{"formula": "half-Heusler TiRhBi", "xc": "vdW-DF", "minimum optical phonon frequency ω_min at the Γ point (imaginary modes negative) [cm⁻¹]": 169.2}